Calculated properties

AgAu4SbSn2 in #25 was studied in r²SCAN, where its density of states within about 0.2 eV of the Fermi energy equals 0.306 states/eV per atom. Within GGA-PBEsol, AgSnSb in #156 is found to have a density of states within about 0.2 eV of the Fermi energy of 0.469 states/eV per atom and a mean Fermi speed of 10.02 10⁵ m/s. Within HSE, La2CuN3 in #71 (+2.4% (100) biaxial strain) is found to have a density of states within about 0.2 eV of the Fermi energy of 0.307 states/eV per atom, a degree of spin polarisation around E_F of -54.09 %, a largest local magnetic moment (spin contribution) of 0.085 Bohr magnetons and a mean in-plane stress σ_∥ (positive = tensile) of 7.112 GPa. Within GGA-PBEsol, BaCa2Cu2Si2 in #166 is found to have a density of states within about 0.2 eV of the Fermi energy of 0.616 states/eV per atom.